AgBaS$_2$ScTe in Cmcm, No. 63 by GGA-PBEsol -> volume 25.7 Å^3/atom